interstitial H near the interface of SiO2 on relaxed Si0.25Ge0.75(001), 1.2 Å inside a-SiO2 from interface 2, coordinated by 1 Ge (q = +1) or 1 Si (q = -1) | hybrid DFT (HSE06) (remark: one site in one model; a metastable level; its rebonding leaves an atom further out short of a bond; this method missed its lab check; includes rebonding) | vertical CTL from q = +1 to q = 0 with respect to the Si0.25Ge0.75 VBM: 0.63 eV | structural relaxation energy after vertical charging, q = +1 to q = 0: 0.37 eV | vertical CTL from q = 0 to q = +1 with respect to the Si0.25Ge0.75 VBM: -0.19 eV | structural relaxation energy after vertical charging, q = 0 to q = +1: 0.44 eV | mass-weighted atomic displacement on charge capture or emission, ΔQ (+1/0): 5.1 amu^½ Å